Simulation summary

[r2SCAN+rVV10] single Ru adatom on the Mo(110) surface alloy with 25 at.% Ni in the outermost layer (remark: the added element's arrangement is assumed): ΔE for adatom–surface atom exchange = -0.224 eV
[r2SCAN+rVV10] isolated Ru(ads) on biaxially strained Cu(110) (ε = −3%, compressive) (remark: the adatom is metastable, as it's lower once it enters or rearranges the surface): ΔE for adatom–surface atom exchange = -0.176 eV